First-principles data

Mg4Au2Sn (R-3m) by vdW-DF3-opt1 => N(E) within ~0.4 eV of EF 0.331 states/eV per atom
VB (I41/amd), (110) surface, 6.3 Å film by MACE-MPA-0 (machine-learned potential) => surface energy 3.40 J/m^2
YTi2Al4(100) surface (I4/mmm), 3.4 Å film by HISS (remark: doubtful: it includes the strain energy of another functional's geometry) => surface energy 1.95 J/m^2
NaScGe2O6 pyroxene(001) surface, 10.7 Å film by r²SCAN => surface energy 1.29 J/m^2
Na4TlI5 (Immm), Cd substituting for Na (site 1 of 2), 1 in 12 by N12-SX => calculated maximum bandgap in the neighbourhood of the Fermi energy 1.551 eV, calculated energy of the lowest unoccupied state relative to the highest occupied state 0.789 eV, net μ_spin per cell 1 μB, max. atomic spin moment ms 0.337 μB
CdC2O4 (P21/c), P substituting for C, 1 in 8 by SCAN+rVV10 => net μ_spin per cell 1 μB, max. atomic spin moment ms 0.240 μB
IrRh2Pt (P4/mmm), substitutional manganese on the rhodium site (MnRh), 1 in 16 by r2SCAN+rVV10 => N(E) within ~0.4 eV of EF 1.099 states/eV per atom, spin polarization around the Fermi energy 0.13 %, max. atomic spin moment ms 3.791 μB
Zr2Ni2Ag (P4/mbm) by LDA => N(E) within ~0.2 eV of EF 0.774 states/eV per atom
RbNiBr3 (P63/mmc), neutral fluorine interstitial (F_i), 30-atom cell by HSE06 (remark: not the ground state) => calculated maximum bandgap in the neighbourhood of the Fermi energy 2.423 eV, calculated energy of the lowest unoccupied state relative to the highest occupied state 0.228 eV, net μ_spin per cell 11 μB, max. atomic spin moment ms 1.603 μB
BaV2CoO8 (P-3) by HSE06 => max. atomic spin moment ms 1.126 μB
Hf6ZrNbN8 (P3m1), substitutional carbon on the nitrogen site (CN) (site 7 of 8), 12.5% C by r²SCAN => N(E) within ~0.4 eV of EF 0.242 states/eV per atom
Ag3Br2Cl2 (P-1), (110) surface, 9.2 Å film by HSE06 (remark: doubtful: it includes the strain energy of another functional's geometry) => surface energy 0.10 J/m^2
K2AuAgO4 (Amm2), neutral gold-site vacancy (VAu), 32-atom cell, from the pure elements by SevenNet-l3i5 (machine-learned potential) => defect formation energy 3.43 eV
Cs2NH5(010) surface (Cm), 4.4 Å film by BLYP+D3(BJ) => surface energy 0.23 J/m^2
Ba2Ag2SeTeF2 (P4mm), substitutional bismuth on the selenium site (BiSe), 1 in 4 by r2SCAN+D4 (remark: doubtful: it includes the strain energy of another functional's geometry) => substitutional energy 2.46 eV
Hf3ZrC2N2(010) surface (C2/m), 4.9 Å film by PBEsol => WF 3.44 eV
Cu3AsSe4 (I-42m), substitutional iodine on the selenium site (ISe), 1 in 16 by SOGGA11 (remark: doubtful: it includes the strain energy of another functional's geometry) => substitutional energy 0.47 eV
CaCo2In9 (P6/mmm), substitutional iron on the cobalt site (FeCo), 1 in 6 by HSE06 => substitutional energy 1.37 eV
WPt4Cu3(100) surface (I4/mmm), 5.8 Å film by r²SCAN => N(E) within ~0.2 eV of EF 0.711 states/eV per atom
Sc4AgCu2Zn (R-3m), neutral Zn vacancy, 32-atom cell by r²SCAN => N(E) within ~0.4 eV of EF 0.791 states/eV per atom
AuBi2Sb (R-3m), neutral Bi vacancy, 28-atom cell by r2SCAN+SOC => N(E) within ~0.4 eV of EF 0.477 states/eV per atom
CdAl4As2P2S (Pm) by PBEsol+D3(BJ) (remark: doubtful: it includes the strain energy of another functional's geometry) => heat of formation -0.48 eV per atom
rock-salt NiO, substitutional hydrogen on the oxygen site (HO), 1 in 16 by r²SCAN (remark: not the ground state) => net μ_spin per cell 31 μB, max. atomic spin moment ms 1.695 μB
SrCrMn2F8 (Cmmm) by HSE06 (remark: not the ground state) => calculated Eg 2.92 eV
PbTi2SnO6 (Amm2) by r²SCAN => K0 75 GPa
Pt2NiZn (I4/mmm) by PBEsol => N(E) within ~0.2 eV of EF 1.036 states/eV per atom, average vF 2.646 10⁵ m/s, spin polarization around the Fermi energy -58.65 %, Voigt–Reuss–Hill shear modulus 80.18 GPa, isotropic Young's modulus in the Voigt–Reuss–Hill (VRH) scheme 215.0 GPa, elastic stiffness coefficient c11 310.3 GPa
Cd3Hg2Se5 (Cm), substitutional silver on the cadmium site (AgCd) (site 2 of 2), 1 in 9 by r²SCAN => calculated maximum bandgap in the neighbourhood of the Fermi energy 0.214 eV, calculated energy of the lowest unoccupied state relative to the highest occupied state 0.000 eV
Rb2PdN2O4Cl2 (Cmce), substitutional sulfur on the oxygen site (SO), 1 in 16 by PBEsol => substitutional energy 1.99 eV
Bi2Te3-type In2Te3 (R-3m), substitutional sodium on the indium site (NaIn), 1 in 14 by r2SCAN+rVV10 (remark: doubtful: the cells may differ in a second way, such as a distortion that only some of them made, so their differences needn't come from the stated change) => unit-cell parameter c 29.09 Å, change in cell volume per atom 1.083 %
Ga2AsSb (P21), neutral antimony-site vacancy (VSb), 32-atom cell by LDA => N(E) within ~0.4 eV of EF 0.388 states/eV per atom
LaAgSeTe (P21/c), neutral Se-on-Te antisite, 32-atom cell, from the pure elements by optB88-vdW (remark: doubtful: it includes the strain energy of another functional's geometry) => defect formation energy -0.44 eV
Fe15Si (Pm-3m) by r²SCAN => N(E) within ~0.4 eV of EF 0.602 states/eV per atom, spin polarization around the Fermi energy -44.54 %, max. atomic spin moment ms 2.817 μB